Calculated properties

Crystal  System  Functional  Remark  Hf 4f7/2 core-level binding energy (CLBE, from the surface's pre-adsorption vacuum level, aligned to one measured peak) [eV]
hydroxylated m-HfO2(-111) with 2.3 terminal OH, 2.3 bridging OH and 2.3 H2O per nm²  surface Hf atom (bonded to 8 O; 2.1 Å below the adsorbate-free surface's top heavy atom) beside reacted F2 (split into 2 × F (on Hf)), surface coverage 0.76 nm⁻²  PBEsol ΔSCF on r2SCAN+rVV10 geometries  its lab check passed, but had no case like this; its calibration, in a metal, may not carry over; other products may be lower; less sure for a transition metal in a compound  20.66